## Si on Hf's site near the interface of monoclinic HfO2(001) on amorphous SiO2, 0.4 Å into the monoclinic HfO2 from interface 2, at a site bonded to 7 O
HISS results
remark: one site in one model; a metastable level in HSE06; includes a wider rearrangement of the stack; involves a charge at which the stack's own anions bond to each other; the same calculation in HSE06 missed its lab check
height of the +2/+1 charge-state transition level above the valence band maximum of monoclinic HfO₂: 2.14 eV